With r2SCAN+rVV10, we obtain for Ba3SrB8O16 in P2/c a shear modulus of 32 GPa and a Young modulus of 84 GPa.
Calculations on C4 F1 Tl1 in P1 with r2SCAN+rVV10 yield a shear modulus of 51 GPa and a Young modulus of 126 GPa.
Calculations on Ge2 Os3 Ru1 Ti2 in P4/nmm with r2SCAN yield a shear modulus of 133.2 GPa and a Young modulus of 343 GPa.
With r2SCAN, we obtain for Ag1 Cs1 F2 in P4/mmm a shear modulus of 4 GPa and a Young modulus of 13 GPa.
With r2SCAN, we obtain for CsCl-type IrGa in Pm-3m a shear modulus of 69 GPa and a Young modulus of 190 GPa.
With r2SCAN, we obtain for Mg1 Rh1 Ru1 Sb1 in P4/nmm a shear modulus of 83 GPa and a Young modulus of 216 GPa.
Calculations on B1 Cl2 K1 O3 Zn2 in R32 with r2SCAN+rVV10 yield a shear modulus of 14 GPa and a Young modulus of 36 GPa.
With r2SCAN, we obtain for CaAgAuAl2 in P4/nmm a shear modulus of 25 GPa and a Young modulus of 69 GPa.
Calculations on Cd1 Hg2 Te4 Tl2 in C2/c with r2SCAN+rVV10 yield a shear modulus of 12.5 GPa and a Young modulus of 32 GPa.
With r2SCAN+rVV10, we obtain for PbZnF6 in R-3 a shear modulus of 25 GPa and a Young modulus of 61 GPa.
With r2SCAN+rVV10, we obtain for Hg3 O6 Re1 in P-1 a shear modulus of 8.6 GPa and a Young modulus of 23.7 GPa.
Calculations on Pt1 Si1 Zr1 in Pnma with r2SCAN yield a shear modulus of 108.5 GPa.
With r2SCAN, we obtain for TiWB2 in Pmc21 a shear modulus of 238 GPa and a Young modulus of 561 GPa.
With PBE, we obtain for Al3 Mo1 Ti4 in R-3m a shear modulus of 37.6 GPa and a Young modulus of 103 GPa.
Calculations on As1 Cd1 in P2_1/c with r2SCAN+rVV10 yield a shear modulus of 23.5 GPa and a Young modulus of 62.3 GPa.
Calculations on Ta4 Zn3 in P6/mmm with r2SCAN yield a shear modulus of 121 GPa and a Young modulus of 298 GPa.
With r2SCAN, we obtain for Rb3Pt4Tl3 in Cmmm a shear modulus of 9 GPa and a Young modulus of 25 GPa.
With r2SCAN, we obtain for Cs1 Cu1 Np1 S1 Se2 in Cmcm a shear modulus of 21.9 GPa and a Young modulus of 54 GPa.
With r2SCAN+rVV10, we obtain for rubidium nickel chloride in P6_3/mmc a shear modulus of 10 GPa and a Young modulus of 25 GPa.
With PBE, we obtain for Al1 Mg1 N3 Si1 in Cc a shear modulus of 110 GPa and a Young modulus of 274 GPa.
Calculations on As3 Cs1 Zn4 in P4/mmm with r2SCAN+rVV10 yield a shear modulus of 26 GPa and a Young modulus of 64 GPa.
With r2SCAN+rVV10, we obtain for Pt1 Sn1 Te1 in Pca2_1 a shear modulus of 62 GPa and a Young modulus of 157 GPa.
Calculations on As2 La4 Ni1 Sb2 in P6_3/mmc with r2SCAN yield a shear modulus of 37 GPa and a Young modulus of 95 GPa.
With r2SCAN+rVV10, we obtain for Eu3 Li4 Sb4 in Immm a shear modulus of 32.5 GPa and a Young modulus of 77 GPa.